Calculated properties

According to r2SCAN+rVV10, the etch step (*N)2(*NH)SiH + HF(g) + H2O(g) → (*N)2SiHF···*NH2 + H2O(g) (HF adding across the Si-N back bond (to *NH), with H2O as the proton's relay) on (0001) surface of β-Si$_3$N$_4$ terminated by NH$_2$ (6.0 nm⁻²) and NH (6.0 nm⁻²) (simulation cell of 1.50 nm²) has a Si-F distance at the transition state (a bond that the reaction forms) of 3.14 Å, a O-H distance at the transition state (a bond that the reaction forms) of 1.27 Å, a N-H distance at the transition state (a bond that the reaction forms) of 1.17 Å, a scissile F–H bond length in the transition structure of 1.09 Å, a scissile O–H bond length in the transition structure of 1.42 Å and a lower bound on the imaginary frequency of the transition state of 573 cm⁻¹.

At the r2SCAN+rVV10 level, the etch step (*O)2SiF2 + PF5(g) → (*O)SiF3 + *OPF4 (PF5 breaking the Si-O back bond; once the site has reacted with 1 HF) on α-cristobalite SiO2(101) with 4.9 single silanols per nm² (1.63 nm² cell) shows a Si-F distance at the transition state (a bond that the reaction forms) of 1.76 Å, a O-P distance at the transition state (a bond that the reaction forms) of 1.78 Å, a scissile F–P bond length in the transition structure of 1.90 Å and a scissile Si–O bond length in the transition structure of 2.07 Å.

At the r2SCAN+rVV10 level, the etch step (*Si)2SiCl2 + HF(g) → (*Si)SiCl2F + *SiH (HF breaking the Si-Si back bond; once the site has reacted with 1 Cl2) on chlorine-passivated Si(100)-2×1 surface with one chlorine atom on each dimer atom (simulation cell of 1.18 nm²) (remark: includes the strain of a crowded layer) shows a Si-F distance at the transition state (a bond that the reaction forms) of 1.93 Å, a Si-H distance at the transition state (a bond that the reaction forms) of 2.08 Å, a scissile F–H bond length in the transition structure of 1.02 Å, a TS bond distance of the Si–Si bond cleaved in the reaction of 3.06 Å and a lower bound on the imaginary frequency of the transition state of 374 cm⁻¹.

At the r2SCAN+rVV10 level, the etch step (*Ge)(*GeH)(*Si)Si(OH) + HF(g) → (*Ge)(*Si)SiF(OH) + *GeH2 (HF breaking the Si-Ge dimer bond) on Si0.5Ge0.5(100), with OH on each dimer's Si and H on its Ge, on alternate sides of the row (at the Si that starts bonded to O at 1.66, Si at 2.36, Ge at 2.40 and Ge at 2.46 Å, whose 2.46 Å bond breaks, 1.22 nm² cell) (remark: one random arrangement of the alloy) shows a Si-F distance at the transition state (a bond that the reaction forms) of 2.17 Å, a Ge-H distance at the transition state (a bond that the reaction forms) of 2.04 Å, a scissile F–H bond length in the transition structure of 1.02 Å, a scissile Si–Ge bond length in the transition structure of 3.16 Å and a lower bound on the imaginary frequency of the transition state of 241 cm⁻¹.